Calculated properties

Crystal, Symmetry, Case, Functional, Outer atoms move out from slab middle (Rb) [Å]
Rb2TeSe2, Cmc21, "(010) face, Rb-terminated, with Rb and 2 Se beneath", r²SCAN+rVV10, -0.20